- CoMoP2 (P6_3/mmc): r²SCAN atomic volume 13.1 Å3/atom
- Sc3TeS (P2_1/m), (101) surface: r²SCAN electron work function 3.29 eV
- TcSn3Hg4Ag8Se16 (Cm): r2SCAN+rVV10 (remark: the magnetic order is undecided) maximum atomic magnetic moment μ_max 0.61 μ_B, saturation magnetic polarisation J_s 0.00 T, E(lowest non-FM order) − E(FM) -1 meV per magnetic atom
- In5CsS8 (C2/m): r2SCAN+rVV10 enthalpy of formation -0.92 eV per atom